Calculated properties

## HfZrO4 (space group Pc), W-on-Hf substitution paired with an Al-on-Hf substitution, polar orthorhombic phase, Hf and Zr in alternate (001) planes, charge -2, spin 3/2, about C1 symmetry, nucleus: Zr with 7 O at 2.04 to 2.24 Å, 3.39 Å from the atom with the most spin
PBEsol on HSE06 geometries results
remark: hardly checked against measurements for such a metal; the isotropic part lacks core polarization
⁹¹Zr anisotropic hyperfine coupling constant b (A∥ = a + 2b): 0.29 MHz

## monoclinic ZrO2 (space group P21/c), Ru on Zr's site, charge -3, spin 1/2, about C1 symmetry, nucleus: Zr with 7 O at 2.12 to 2.30 Å and 1 Ru at 2.68 Å, 2.68 Å from the atom with the most spin
DD-PBE0 on HSE06 geometries results
remark: hardly checked against measurements for such a metal; this charge is never the stable one; the isotropic part lacks core polarization
⁹¹Zr anisotropic hyperfine coupling constant b (A∥ = a + 2b): 1.15 MHz